Computed values

With r2SCAN+rVV10, we obtain for Vac_Co× (site 1 of 2) in RuCo3Si8 [No. 69] (24-site supercell) an electronic DOS in a window of about ±0.4 eV centered on the Fermi energy of 0.368 states/eV per atom.